First-principles data

Compound & Space group & Functional & Volume [Å³/atom] \\
\hline
BeS3 & I-43m & HSE06 hybrid DFT & 20.5 \\